DFT results

[PBE+D3(BJ)] trigonal Sn2ZrS6 [P-3m1] (remark: doubtful): orientationally averaged effective hole mass (harmonic average) = 0.715 m_0